Task: estimate the r²SCAN with HSE06 band edges result for a sulfur-site vacancy (VS) in monoclinic La3NOS2 (space group C2/m) (Wyckoff site 4i, x = 0.37, y = 0, z = 0.52) (remark: further charges may be stable).
Answer: (+/2+) thermodynamic transition level above the valence band edge 1.73 eV, (+/2+) thermodynamic transition level below the conduction band edge 1.20 eV, (0/+) thermodynamic transition level above the valence band edge 2.69 eV and (0/+) thermodynamic transition level below the conduction band edge 0.24 eV

Task: estimate the DD-RSH-CAM result for a tellurium-site vacancy (VTe) in double perovskite Ba2CaO6Te (remark: further charges may be stable).
Answer: (2−/0) thermodynamic transition level above the valence band edge 3.65 eV, (2−/0) thermodynamic transition level below the conduction band edge 3.24 eV, (5−/2−) thermodynamic transition level above the valence band edge 4.33 eV, (5−/2−) thermodynamic transition level below the conduction band edge 2.56 eV, (6−/5−) thermodynamic transition level above the valence band edge 4.80 eV and (6−/5−) thermodynamic transition level below the conduction band edge 2.09 eV

Task: estimate the r2SCAN result for the lanthanum–aluminum complex (LaHf–AlHf) in monoclinic ordered Hf0.5Zr0.5O2 (space group Pc) (ordered arrangement of the alloy atoms) (remark: the host may rearrange around Al_Hf–La_Hf(0)).
Answer: (2−/0) thermodynamic transition level above the valence band edge 0.78 eV

Q: What does HSE06 give for Br on S's site in BS2 (space group P21/c) (site 4e at 0.24 0.03 0.27)?
A: The (0/+) thermodynamic transition level above the valence band edge is 1.20 eV, the (0/+) thermodynamic transition level below the conduction band edge is 2.06 eV, the (−/0) thermodynamic transition level above the valence band edge is 1.68 eV and the (−/0) thermodynamic transition level below the conduction band edge is 1.59 eV.

Task: estimate the DD-RSH-CAM result for interstitial hydrogen (H_i) in orthorhombic AsCa3N (space group Pnma).
Answer: (−/+) thermodynamic transition level above the valence band edge 1.58 eV and (−/+) thermodynamic transition level below the conduction band edge 0.34 eV

Q: What does HSE06 give for a germanium interstitial (Ge_i) in CaIrO3-type magnesium metagermanate (remark: further charges may be stable)?
A: The (2+/4+) thermodynamic transition level above the valence band edge is 2.30 eV, the (2+/4+) thermodynamic transition level below the conduction band edge is 2.43 eV, the (0/2+) thermodynamic transition level above the valence band edge is 3.87 eV and the (0/2+) thermodynamic transition level below the conduction band edge is 0.86 eV.

Q: What does HSE06 give for chlorine at the selenium position (ClSe) in orthorhombic sodium triselenide (space group Pnma) (multiplicity 4, Wyckoff letter c, fractional position 0.25, 0.25, 0.84) (remark: further charges may be stable)?
A: The (−/+) thermodynamic transition level above the valence band edge is 0.47 eV and the (−/+) thermodynamic transition level below the conduction band edge is 0.93 eV.

Task: estimate the r²SCAN with HSE06 band edges result for a vanadium-site vacancy (v_V) in monoclinic O8SnSrV2 (space group C2/c).
Answer: (2+/3+) thermodynamic transition level above the valence band edge 0.13 eV, (2+/3+) thermodynamic transition level below the conduction band edge 4.72 eV, (+/2+) thermodynamic transition level above the valence band edge 1.55 eV, (+/2+) thermodynamic transition level below the conduction band edge 3.30 eV, (0/+) thermodynamic transition level above the valence band edge 2.66 eV and (0/+) thermodynamic transition level below the conduction band edge 2.20 eV

Task: estimate the HSE06 result for chlorine at the oxygen position (ClO) in orthorhombic ordered Mg0.75Zn0.25O (space group Cmmm) (site multiplicity 4, Wyckoff letter h, frac. coords 0.25 0 0.5).
Answer: (0/+) thermodynamic transition level above the valence band edge 5.26 eV and (0/+) thermodynamic transition level below the conduction band edge 0.03 eV

Task: estimate the HSE06 result for arsenic at the selenium position (AsSe) in ullmannite-type BiIrSe.
Answer: (−/0) thermodynamic transition level above the valence band edge 0.00 eV and (−/0) thermodynamic transition level below the conduction band edge 1.18 eV

Task: estimate the HSE06 result for sulfur at the phosphorus position (SP) in hexagonal ordered Sr0.5Ca0.5P (space group P-62m) (4h site at (1/3, 2/3, 0.31)).
Answer: (0/+) thermodynamic transition level above the valence band edge 0.29 eV, (0/+) thermodynamic transition level below the conduction band edge 0.84 eV, (−/0) thermodynamic transition level above the valence band edge 0.36 eV and (−/0) thermodynamic transition level below the conduction band edge 0.77 eV

Q: What does HSE06 give for nitrogen at the oxygen position (NO) in rosiaite-type calcium metaantimonate (remark: further charges may be stable)?
A: The (−/0) thermodynamic transition level above the valence band edge is 3.06 eV and the (−/0) thermodynamic transition level below the conduction band edge is 1.72 eV.

Q: What does r2SCAN give for the beryllium–boron complex (BeSi–BC) in 4H-silicon carbide (remark: B_C–Be_Si(+3) can rearrange into a lower defect; B_C–Be_Si(+2) can rearrange into a lower defect; B_C–Be_Si(+2) has rearranged away from the named sites; B_C–Be_Si can rearrange into a lower defect)?
A: The (2+/3+) thermodynamic transition level above the valence band edge is -0.17 eV.

Q: What does r²SCAN with HSE06 band edges give for a bromine-site vacancy (VBr) in orthorhombic Br2FLa2N (space group Ibam)?
A: The (0/+) thermodynamic transition level above the valence band edge is 3.09 eV and the (0/+) thermodynamic transition level below the conduction band edge is 0.68 eV.

Q: What does DD-RSH-CAM give for a sulfur-site vacancy (VS) in orthorhombic ordered Mg0.5Zn0.5S (space group Pmc2_1) (Wyck. 2a, frac. coords. 0 0.17 0.39)?
A: The (0/2+) thermodynamic transition level above the valence band edge is 2.75 eV, the (0/2+) thermodynamic transition level below the conduction band edge is 2.05 eV, the (−/0) thermodynamic transition level above the valence band edge is 4.19 eV, the (−/0) thermodynamic transition level below the conduction band edge is 0.61 eV, the (2−/−) thermodynamic transition level above the valence band edge is 4.59 eV and the (2−/−) thermodynamic transition level below the conduction band edge is 0.21 eV.

Q: What does r2SCAN give for the silicon–lanthanum complex (SiAl–LaAl) in α-aluminium oxide?
A: The (2+/3+) thermodynamic transition level above the valence band edge is -0.50 eV, the (+/2+) thermodynamic transition level above the valence band edge is -0.08 eV and the (−/+) thermodynamic transition level above the valence band edge is 6.16 eV.

Q: What does r²SCAN with HSE06 band edges give for lithium at the mercury position (LiHg) in orthorhombic Ag2HgS4Si (space group Pmn2_1)?
A: The (−/0) thermodynamic transition level above the valence band edge is 0.07 eV and the (−/0) thermodynamic transition level below the conduction band edge is 1.58 eV.

Task: estimate the DD-RSH-CAM result for an oxygen-site vacancy (VO) in tetragonal Ba4Hf3O10 (space group I4/mmm) (atomic position 4e: 0, 0, 0.07) (remark: further charges may be stable).
Answer: (+/2+) thermodynamic transition level above the valence band edge 4.09 eV, (+/2+) thermodynamic transition level below the conduction band edge 2.34 eV, (0/+) thermodynamic transition level above the valence band edge 5.08 eV and (0/+) thermodynamic transition level below the conduction band edge 1.36 eV

Task: estimate the HSE06 result for a silicon-site vacancy (VSi) in monoclinic As4Ba3Si2 (space group C2/c) (remark: further charges may be stable).
Answer: (0/2+) thermodynamic transition level above the valence band edge 0.96 eV and (0/2+) thermodynamic transition level below the conduction band edge 0.36 eV

Q: What does HSE06 give for antimony at the tellurium position (SbTe) in monoclinic tellurium dioxide (space group C2/c) (remark: further charges may be stable)?
A: The (−/+) thermodynamic transition level above the valence band edge is 0.97 eV and the (−/+) thermodynamic transition level below the conduction band edge is 2.80 eV.

Q: What does HSE06 give for sulfur at the nitrogen position (SN) in zinc-blende indium(III) nitride (remark: further charges may be stable)?
A: The (0/+) thermodynamic transition level above the valence band edge is 0.47 eV and the (0/+) thermodynamic transition level below the conduction band edge is 0.00 eV.

Q: What does r²SCAN with HSE06 band edges give for interstitial H in Cu2ZnIn2S5 (space group Cm)?
A: The (−/+) thermodynamic transition level above the valence band edge is 0.94 eV and the (−/+) thermodynamic transition level below the conduction band edge is 0.22 eV.

Task: estimate the DD-RSH-CAM result for an oxygen-site vacancy (VO) in monoclinic bismuth orthoborate (space group P2_1/c) (atomic position 4e: 0.26, 0.02, 0.36) (remark: further charges may be stable).
Answer: (0/2+) thermodynamic transition level above the valence band edge 3.50 eV, (0/2+) thermodynamic transition level below the conduction band edge 1.88 eV, (2−/0) thermodynamic transition level above the valence band edge 4.14 eV and (2−/0) thermodynamic transition level below the conduction band edge 1.25 eV

Task: estimate the HSE06 result for interstitial hydrogen (H_i) in tetragonal praseodymium oxytelluride (space group I4/mmm) (remark: 4f levels left out).
Answer: (−/+) thermodynamic transition level above the valence band edge 0.93 eV and (−/+) thermodynamic transition level below the conduction band edge 1.43 eV

Q: What does r²SCAN with HSE06 band edges give for carbon at the oxygen position (CO) in monoclinic magnesium metaphosphate (space group C2/c) (site (0.08, 0.11, 0.15), multiplicity 8, Wyckoff letter f)?
A: The (+/2+) thermodynamic transition level above the valence band edge is 1.53 eV, the (+/2+) thermodynamic transition level below the conduction band edge is 6.21 eV, the (0/+) thermodynamic transition level above the valence band edge is 2.01 eV, the (0/+) thermodynamic transition level below the conduction band edge is 5.73 eV, the (−/0) thermodynamic transition level above the valence band edge is 4.03 eV and the (−/0) thermodynamic transition level below the conduction band edge is 3.71 eV.

Q: What does HSE06 give for zirconium at the lanthanum position (ZrLa) in rhombohedral La2MgNiO6 (space group R-3) (remark: further charges may be stable)?
A: The (0/+) thermodynamic transition level above the valence band edge is 1.37 eV and the (0/+) thermodynamic transition level below the conduction band edge is 1.30 eV.

Task: estimate the HSE06 result for aluminum at the tin position (AlSn) in inverse spinel magnesium orthostannate (space group Imma).
Answer: (−/0) thermodynamic transition level above the valence band edge 1.28 eV and (−/0) thermodynamic transition level below the conduction band edge 3.20 eV

Q: What does DD-RSH-CAM give for interstitial hydrogen (H_i) in alpha-calcium pentafluoroaluminate?
A: The (−/+) thermodynamic transition level above the valence band edge is 10.03 eV and the (−/+) thermodynamic transition level below the conduction band edge is 4.34 eV.

Task: estimate the HSE06 result for a selenium-site vacancy (VSe) in trigonal ordered MgTe0.5Se0.5 (space group P3m1).
Answer: (0/2+) thermodynamic transition level above the valence band edge 1.50 eV and (0/2+) thermodynamic transition level below the conduction band edge 1.17 eV

Task: estimate the r²SCAN with HSE06 band edges result for nitrogen at the oxygen position (NO) in alpha-PbO2-type germanium oxide (space group Pbcn).
Answer: (−/0) thermodynamic transition level above the valence band edge 2.88 eV and (−/0) thermodynamic transition level below the conduction band edge 1.10 eV

Task: estimate the r²SCAN+rVV10 with HSE06 band edges result for nitrogen at the selenium position (NSe) in 2H-molybdenum sulfide selenide (space group P6_3mc).
Answer: (−/0) thermodynamic transition level above the valence band edge 0.26 eV and (−/0) thermodynamic transition level below the conduction band edge 1.11 eV

Task: estimate the r²SCAN with HSE06 band edges result for an oxygen interstitial (O_i) in triclinic Ge2MgO5 (space group P-1).
Answer: (+/2+) thermodynamic transition level above the valence band edge 0.73 eV, (+/2+) thermodynamic transition level below the conduction band edge 3.93 eV, (0/+) thermodynamic transition level above the valence band edge 1.08 eV, (0/+) thermodynamic transition level below the conduction band edge 3.58 eV, (−/0) thermodynamic transition level above the valence band edge 2.76 eV and (−/0) thermodynamic transition level below the conduction band edge 1.90 eV